Computed values

Task: estimate the r²SCAN result for Al1 Mg4 Rh2 Si1 in P-6m2, No. 187.
Answer: reflectance (λ = 450 nm) 58 %, reflectance (λ = 550 nm) 54 %, reflectance (λ = 633 nm) 51 % and reflectance (λ = 650 nm) 52 %

Q: What does r2SCAN+rVV10 give for Bi1 Ca1 in C2/m, No. 12?
A: The reflectance (λ = 450 nm) is 47 %, the reflectance (λ = 550 nm) is 45 %, the reflectance (λ = 633 nm) is 43 % and the reflectance (λ = 650 nm) is 43 %.